Computed values

cubic perovskite rubidium calcium hydride, (001) biaxial strain, ε = +0.8% | PBEsol+D3(BJ) (remark: doubtful) | effective mass of electrons 0.45 m_e
YLuAl2O6 [P4/mmm], using the LaLuAl2O6 cell parameters | HSE06 | avg. NN distance r_NN 2.010 Å | ⟨d⟩ from the Y site to its 12 NNs 2.630 Å
Ba2CoKN [P4/mmm] | BEEF-vdW | density of electronic states g(E) within roughly 0.2 eV on either side of the Fermi level 0.858 states/eV per atom | elastic tensor component C11 48.87 GPa | elastic tensor component C12 5.99 GPa | elastic tensor component C13 16.45 GPa | elastic tensor component C33 126.2 GPa | elastic tensor component C44 14.22 GPa
LiBa2CuP2 [P-6m2] | GGA-PBEsol (remark: doubtful: the gap is so narrow that the bands may be inverted) | effective mass of electrons 0.47 m_e
Zn3CrO6 [R3] | LDA+U | computed energy band gap 0.41 eV
Cd2GeSiAs4 [I-42m], using the Cd2SnSiAs4 cell parameters | r²SCAN | density of electronic states g(E) within roughly 0.2 eV on either side of the Fermi level 0.162 states/eV per atom
CuSiO3 (copper(II) metasilicate) [Pmma], (001) biaxial strain, ε = -0.8% | PBEsol+D3(BJ) (remark: not the ground state) | net magnetic moment μ 0.20 μB per atom
NiAg [Pmma] | HISS (remark: doubtful: the cell isn't fully relaxed) | net magnetic moment μ 0.51 μB per atom
V2CrSi6 [C222], biaxially strained by +3% in the (100) plane, cell otherwise fixed | PET-OMat-S (machine-learned potential) | total energy per atom referenced to zero strain 30.02 meV per atom | mean in-plane normal stress in the tension-positive convention 11.97 GPa
Sc6TeSe4 [C2/m], on the lattice of Sc6TeS4 | r²SCAN | density of electronic states g(E) within roughly 0.4 eV on either side of the Fermi level 0.558 states/eV per atom
TiPtAg2 [P21/m] | r²SCAN | density of electronic states g(E) within roughly 0.2 eV on either side of the Fermi level 0.478 states/eV per atom
C6H8N2O2 [P21/c], (001) biaxial strain, ε = +1.2% | r2SCAN+D3(BJ) (remark: doubtful: the cell may not be fully relaxed) | effective mass of electrons 2.64 m_e
Cd4Sb2Se [I4/mmm] | PET-OMAD-S (machine-learned potential) | mean atomic volume 28.7 A^3/atom
BiAlO3 [P21/m] | GGA-PBEsol | bulk modulus B 73 GPa
TiPt2Se6 [C2/m] | r2SCAN+D3(BJ) | effective mass of electrons 0.37 m_e
Pb2CaB6O12 [R-3], (0001) biaxial strain, ε = -2.25% | r2SCAN+rVV10 | effective mass of electrons 1.91 m_e